First-principles data

1. B2 InY (space group Pm$\bar{3}$m): RPBE + Boltzmann transport with electron-phonon scattering (remark: the same calculation in r2SCAN missed its lab check) ρ$_{ph}$(295 K) 28.4 μΩ·cm, phonon-limited electron mean free path at 295 K, calculated as ρλ divided by the phonon-limited resistivity 7.19 nm
2. HgTl (space group Pm-3m): r²SCAN + Boltzmann transport with electron-phonon scattering (remark: this method missed its lab check; the phonons aren't converged) ρ$_{ph}$(295 K) 39.6 μΩ·cm, phonon-limited electron mean free path at 295 K, calculated as ρλ divided by the phonon-limited resistivity 2.28 nm
3. half-Heusler NiMgSb (space group F$\bar{4}$3m): RPBE + Boltzmann transport (remark: the same calculation in r2SCAN missed its lab check) ρ$_{ph}$(295 K) 9.83 μΩ·cm, ρ$_{ph}$(373 K) 12.7 μΩ·cm, ρ$_{ph}$(673 K) 23.2 μΩ·cm
4. CaF2-type NiSi$_{2}$: PBEsol + Boltzmann transport (remark: the same calculation in r2SCAN missed its lab check) ρ$_{ph}$(295 K) 10.8 μΩ·cm, ρ$_{ph}$(373 K) 14.2 μΩ·cm, ρ$_{ph}$(673 K) 26.6 μΩ·cm
5. CrB-type SrGe (space group Cmcm), c < a < b setting: r²SCAN + Boltzmann transport with electron-phonon scattering (remark: this method missed its lab check) ρ$_{ph}$ along the a axis at 295 K 36.1 μΩ·cm, phonon-limited electrical resistivity along b at 295 K 103 μΩ·cm, phonon-limited electrical resistivity along c at 295 K 22.1 μΩ·cm, phonon-limited ρ (295 K, from direction-averaged σ) 36.3 μΩ·cm, phonon-limited electron mean free path at 295 K, calculated as ρλ divided by the phonon-limited resistivity 10.9 nm
6. hexagonal Zn$_{5}$Ca (space group P6/mmm): RPBE + Boltzmann transport (remark: the same calculation in r2SCAN missed its lab check) ρ$_{ph}$ along the a axis at 295 K 18.2 μΩ·cm, phonon-limited electrical resistivity along c at 295 K 11.7 μΩ·cm, phonon-limited electrical resistivity at 295 K, averaged over directions 15.4 μΩ·cm
7. SrGa2 (space group P6/mmm): PBEsol + Boltzmann transport with electron-phonon scattering (remark: the same calculation in r2SCAN missed its lab check) ρ$_{ph}$ along the a axis at 295 K 24.4 μΩ·cm, phonon-limited electrical resistivity along c at 295 K 55.9 μΩ·cm, phonon-limited ρ (295 K, from direction-averaged σ) 30.0 μΩ·cm, phonon-limited electron mean free path at 295 K, calculated as ρλ divided by the phonon-limited resistivity 6.45 nm
8. half-Heusler PtMgSb: r²SCAN + Boltzmann transport (remark: this method missed its lab check) ρ$_{ph}$(295 K) 11.6 μΩ·cm, ρ$_{ph}$(373 K) 14.8 μΩ·cm, ρ$_{ph}$(673 K) 26.8 μΩ·cm
9. orthorhombic SnCa (space group Cmcm), c < a < b setting: r²SCAN + Boltzmann transport with electron-phonon scattering (remark: this method missed its lab check) ρ$_{ph}$ along the a axis at 295 K 32.3 μΩ·cm, phonon-limited electrical resistivity along b at 295 K 64.3 μΩ·cm, phonon-limited electrical resistivity along c at 295 K 31.5 μΩ·cm, phonon-limited ρ (295 K, from direction-averaged σ) 38.3 μΩ·cm, phonon-limited electron mean free path at 295 K, calculated as ρλ divided by the phonon-limited resistivity 8.19 nm
10. NaCl-type YSb: PBEsol + Boltzmann transport with electron-phonon scattering (remark: the same calculation in r2SCAN missed its lab check; without dispersion, so weakly bound layers or chains may lie too far apart) ρ$_{ph}$(295 K) 18.0 μΩ·cm, phonon-limited electron mean free path at 295 K, calculated as ρλ divided by the phonon-limited resistivity 27.6 nm
11. LiIrIn2 (space group Fm-3m): PBEsol + Boltzmann transport with electron-phonon scattering (remark: the same calculation in r2SCAN missed its lab check) ρ$_{ph}$(295 K) 8.75 μΩ·cm, phonon-limited electron mean free path at 295 K, calculated as ρλ divided by the phonon-limited resistivity 11.0 nm
12. C11b CuHf$_{2}$: PBEsol + Boltzmann transport with electron-phonon scattering (remark: the same calculation in r2SCAN missed its lab check) ρ$_{ph}$ along the a axis at 295 K 22.4 μΩ·cm, phonon-limited electrical resistivity along c at 295 K 30.0 μΩ·cm, phonon-limited ρ (295 K, from direction-averaged σ) 24.5 μΩ·cm, phonon-limited electron mean free path at 295 K, calculated as ρλ divided by the phonon-limited resistivity 6.96 nm
13. AuCu3-type Pd$_{3}$Sc: PBEsol + Boltzmann transport with electron-phonon scattering (remark: the same calculation in r2SCAN missed its lab check) ρ$_{ph}$(295 K) 11.4 μΩ·cm, phonon-limited electron mean free path at 295 K, calculated as ρλ divided by the phonon-limited resistivity 9.77 nm
14. hexagonal Ni$_{3}$Li$_{5}$N$_{3}$ (space group P$\bar{6}$2m): PBEsol + Boltzmann transport (remark: the same calculation in r2SCAN missed its lab check) ρ$_{ph}$ along the a axis at 295 K 54.0 μΩ·cm, phonon-limited electrical resistivity along c at 295 K 1.10 μΩ·cm, phonon-limited electrical resistivity at 295 K, averaged over directions 3.17 μΩ·cm
15. rock-salt HfN (space group Fm-3m): PBEsol + Boltzmann transport (remark: the same calculation in r2SCAN missed its lab check) ρ$_{ph}$(295 K) 10.7 μΩ·cm, ρ$_{ph}$(373 K) 14.3 μΩ·cm, ρ$_{ph}$(673 K) 27.7 μΩ·cm
16. L12 SnNi$_{3}$: r²SCAN + Boltzmann transport with electron-phonon scattering (remark: this method missed its lab check) ρ$_{ph}$(295 K) 35.5 μΩ·cm, phonon-limited electron mean free path at 295 K, calculated as ρλ divided by the phonon-limited resistivity 8.53 nm
17. D022 TaAl$_{3}$, tetragonal D0_22-ordered, space group I4/mmm (No. 139): PBEsol + Boltzmann transport (remark: the same calculation in r2SCAN missed its lab check) ρ$_{ph}$ along the a axis at 295 K 23.4 μΩ·cm, phonon-limited electrical resistivity along c at 295 K 23.1 μΩ·cm, phonon-limited electrical resistivity at 295 K, averaged over directions 23.3 μΩ·cm
18. cubic TaH$_{2}$ (space group Fm$\bar{3}$m): PBEsol + Boltzmann transport with electron-phonon scattering (remark: the same calculation in r2SCAN missed its lab check) ρ$_{ph}$(295 K) 17.3 μΩ·cm, phonon-limited electron mean free path at 295 K, calculated as ρλ divided by the phonon-limited resistivity 4.15 nm
19. Ca2MgPd2 (space group Immm): PBEsol + Boltzmann transport (remark: the same calculation in r2SCAN missed its lab check) ρ$_{ph}$ along the a axis at 295 K 5.69 μΩ·cm, phonon-limited electrical resistivity along b at 295 K 6.69 μΩ·cm, phonon-limited electrical resistivity along c at 295 K 8.24 μΩ·cm, phonon-limited electrical resistivity at 295 K, averaged over directions 6.72 μΩ·cm
20. B2 PdLu: r²SCAN + Boltzmann transport with electron-phonon scattering (remark: this method missed its lab check) ρ$_{ph}$(295 K) 7.77 μΩ·cm, phonon-limited electron mean free path at 295 K, calculated as ρλ divided by the phonon-limited resistivity 10.8 nm